First-principles data

With r2SCAN+rVV10, we obtain for the reaction B2H6(g) → BH3* + BH3(g) (dissociative adsorption) at the two atoms of one dimer (bare Si and bare Si) on Si(001) 2×1 surface, H-terminated away from the reaction site, with one Sb atom immediately beneath the site (surface supercell of 2.36 nm²) an interatomic distance of the newly created B-Si bond in the reaction product of 2.03 Å.

With r2SCAN+rVV10, we obtain for the reaction B2H6(g) → BH3* + BH3(g) (dissociative adsorption) at two neighbouring top atoms (bare Si and bare Si) on otherwise H-saturated Si(111) (surface supercell of 1.15 nm²) an interatomic distance of the newly created B-Si bond in the reaction product of 2.02 Å.

With r2SCAN+rVV10, we obtain for the reaction BH3(g) → BH2* + H* (dissociative adsorption) at the two atoms of one dimer (bare Si and bare Si) on clean Ge(001)-2×1 whose outermost atomic layer is Si (surface supercell of 2.56 nm²) an interatomic distance of the newly created B-Si bond in the reaction product of 1.94 Å and an interatomic distance of the newly created H-Si bond in the reaction product of 1.50 Å.